Simulation summary

| formula | space group | functional | result |
|---|---|---|---|
| CsRbAuAs | Ama2 | DFT-HSE06 | calculated band gap 1.60 eV |
| La2Ni9Al | Cmmm | DFT-r2SCAN | states at the Fermi level per eV per atom of its element (La 5d) 0.33; states at the Fermi level per eV per atom of its element (La 4f) 0.046; states at the Fermi level per eV per atom of its element (Ni 3d) 0.70; states at the Fermi level per eV per atom of its element (Al 3p) 0.33 |